Simulation summary

| Compound | Case | Method | Remark | Segregation energy from the same sort of site in bulk CoSi2 (negative if bound) (most stable site) [eV] |
|---|---|---|---|---|
| Mo on the Co site at the Σ5 (310)[001] symmetric tilt GB in CaF₂-type CoSi<sub>2</sub> | solute coverage 1.12 atoms/nm² | RPBE | not checked against measurements; a lower structure may exist; a lower, rearranged form isn't counted | -1.93 |